free film of α-PbO2-type (Pbcn) TiO2, bare, from bulk and surface energies alone
functional: LDA on r2SCAN+rVV10 geometries
remark: the same calculation in r2SCAN+rVV10 missed its lab check; probably wrong, as the bulk phases come out in the wrong order
thickness above which it is more stable than the rutile (P42/mnm) phase (at that phase's density): 5.1 nm